DFT results

Ba2ScBiSn2O9 [Cmmm] was studied in PBEsol, where its onset of the high-absorption region (α ≥ 10/μm) equals 2.985 eV, its reflectivity R(λ = 589 nm) equals 20.46 %, its optical constant n at 589 nm equals 2.652, its absorption index k at 589 nm equals 0.000, its optical constant n at 193 nm equals 2.133 and its absorption index k at 193 nm equals 1.304.

Within N12-SX, Au1 Bi1 O2 [P6_3/mmc] is found to have an onset of the high-absorption region (α ≥ 10/μm) of 3.431 eV, a reflectivity R(λ = 589 nm) of 18.57 %, an optical constant n at 589 nm of 2.514, an absorption index k at 589 nm of 0.000, an optical constant n at 193 nm of 2.375 and an absorption index k at 193 nm of 1.792.

Within HSE06, Ca4 Hf1 O8 Pt1 [P2/m] (under biaxial strain of -4.5% in the (010) plane, other dimensions fixed) is found to have an onset of the high-absorption region (α ≥ 10/μm) of 4.956 eV, a reflectivity R(λ = 589 nm) of 12.21 %, an optical constant n at 589 nm of 2.075, an absorption index k at 589 nm of 0.000, an optical constant n at 193 nm of 2.409 and an absorption index k at 193 nm of 0.940.

InGa3AsSb3 [Amm2] (on the lattice of InAl3AsSb3) was studied in Hartree-Fock (remark: doubtful), where its onset of the high-absorption region (α ≥ 10/μm) equals 6.325 eV, its reflectivity R(λ = 589 nm) equals 17.91 %, its optical constant n at 589 nm equals 2.468, its absorption index k at 589 nm equals 0.000, its optical constant n at 193 nm equals 3.549 and its absorption index k at 193 nm equals 0.239.

Within rev-vdW-DF2, Pb1 S1 [Cmcm] (pressurized to 4 GPa) is found to have an onset of the high-absorption region (α ≥ 10/μm) of 1.599 eV, a reflectivity R(λ = 589 nm) of 49.04 %, an optical constant n at 589 nm of 5.218, an optical constant n at 193 nm of 1.004 and an absorption index k at 193 nm of 2.075. When Pb1 S1 (galena, Fm-3m) at ambient pressure is measured, the refractive index is 4.3 (at 589 nm).

ordered CsCaP0.5As0.5 [P4mm] was studied in HSE06, where its onset of the high-absorption region (α ≥ 10/μm) equals 2.909 eV, its reflectivity R(λ = 589 nm) equals 21.90 %, its optical constant n at 589 nm equals 2.759, its absorption index k at 589 nm equals 0.000, its optical constant n at 193 nm equals 0.796 and its absorption index k at 193 nm equals 1.444.

Ba2 O1 Te1 [P4/nmm] was studied in r2SCAN, where its onset of the high-absorption region (α ≥ 10/μm) equals 3.241 eV, its reflectivity R(λ = 589 nm) equals 17.57 %, its optical constant n at 589 nm equals 2.443, its absorption index k at 589 nm equals 0.001, its optical constant n at 193 nm equals 1.916 and its absorption index k at 193 nm equals 1.599.

Within HSE06, SrBi2O6 [P-31m] is found to have an onset of the high-absorption region (α ≥ 10/μm) of 3.489 eV, a reflectivity R(λ = 589 nm) of 12.38 %, an optical constant n at 589 nm of 2.086, an absorption index k at 589 nm of 0.000, an optical constant n at 193 nm of 2.009 and an absorption index k at 193 nm of 0.582.